Compound & Space group & Case & Functional & Remark & Result & experiment \\
\hline
Y2ScAlO6 & P-6m2 & +1% biaxial strain in the (0001) plane & GW (G0W0 from PBEsol) & - & theoretical band gap Eg 5.55 eV & - \\
Sn4S5Se3 & Cm & Cm order with 54% unlike pairs & PBE+D3(BJ) & - & formation energy from the elements -0.46 eV/atom & - \\
zinc-blende aluminum phosphide & - & +1.5% shear strain between [110] and [001] & PBE+D3 & - & directionally averaged hole effective mass (harmonic mean) 0.349 m_e & - \\
MoSe2Te2W & No. 156 & -2% biaxial strain in the (0001) plane & HSE06@PBE & - & theoretical band gap Eg 1.05 eV & - \\
Ga2PAs & P3m1 & +4.5% biaxial strain in the (0001) plane, other dimensions held & HSE06@PBE & - & theoretical minimum direct band gap 0.916 eV & GaP0.5As0.5 (alloy, F-43m): smallest direct gap = 2.04 eV (polycrystal, 1e+17 carriers per cm³, 300 K, electroreflectance) \\
InFeF6 (indium iron fluoride) & No. 102 & - & PBE+U & - & lattice parameter a 5.076 Å; c lattice constant 9.239 Å & - \\
MnFe2Pt2Ni7 intermetallic & No. 47 & +2% uniaxial strain along [001] & GGA-PBE & - & lattice parameter a 3.621 Å; unit cell dimension b 3.638 Å; c lattice constant 11.11 Å; theoretical density 10.98 g/cm3; avg. NN distance rNN 2.541 Å; minimum distance from Ni to its nearest neighbors 2.516 Å & - \\
low quartz (silica) & - & +3% uniaxial strain along [0001] & non-SCC DFTB (tight binding) & - & strain energy 2.305 meV per atom; σ_uniaxial (tensile > 0) 1.995 GPa & - \\
Ag4OS & P-43m & - & GGA-PBEsol & - & formation energy from the elements -0.02 eV/atom & - \\
Sn4PbGeTe6 & C2/m & - & r²SCAN & - & formation energy from the elements -0.25 eV/atom & - \\
Cd3HgS2Se2 & Pm & - & PET-OMat-S (machine-learned potential) & - & incompressibility 48 GPa & - \\
BiSbTe3 & - & nanosheet & GGA-PBEsol & - & E_vac − E_CBM 4.36 eV & - \\
ZrTiSi4 & F222 & +2.4% uniaxial strain along [100], other dimensions held & GGA-PBE & - & avg. NN distance rNN 2.620 Å; minimum distance from Ti to its nearest neighbors 2.654 Å; longest center-to-vertex distance in the Ti coordination polyhedron 3.313 Å & - \\
IrCo3 intermetallic & No. 166 & - & GGA-PBE & - & DOS within ~0.2 eV of EF 1.333 states/eV per atom; average Fermi velocity 2.770 10⁵ m/s; DOS spin polarization near EF -38.09 %; largest atomic spin magnetic moment 1.747 μ_B & - \\
VS2 (vanadium disulfide) & - & nanosheet, +2.4% biaxial strain in its plane & HSE06 & doubtful & net magnetic moment μ 0.33 μB per atom & - \\
Li4NbO4 & I4/m & +3% uniaxial strain along [100] & GGA-PBEsol & doubtful & DOS within ~0.2 eV of EF 0.028 states/eV per atom & - \\
Cd3SSe2 & No. 156 & - & HSE06@PBE & - & theoretical band gap Eg 1.34 eV & - \\
spinel Y2CdS4 & Fd-3m & at 0.5 GPa & LDA & - & average volume per atom 23.8 Å^3/atom & - \\
CoCuRh4O8 (cobalt copper rhodium oxide) & No. 216 & - & GGA-PBEsol & - & average volume per atom 10.8 Å^3/atom & - \\
C3Si2Sn & No. 156 & - & PW91 & without LO-TO splitting & highest Γ-point phonon frequency 851 cm⁻¹ & - \\
RuWO5 (ruthenium tungsten oxide) & No. 107 & - & LDA & - & DOS within ~0.2 eV of EF 0.728 states/eV per atom; largest atomic spin magnetic moment 0.004 μ_B & - \\
Sr2RhO4 (distrontium rhodate) & No. 139 & - & GGA-PBEsol & - & average volume per atom 13.4 Å^3/atom & - \\
YSc3InN5 & Cmcm & - & revPBE & - & directionally averaged hole effective mass (harmonic mean) 0.429 m_e & - \\
ClNNi2 & No. 115 & - & PET-OMAD-S (machine-learned potential) & - & G_VRH 14.14 GPa; Young's modulus E in the Hill approximation 40.41 GPa; C11 154.4 GPa; C12 21.24 GPa; C13 86.29 GPa; C33 223.8 GPa & - \\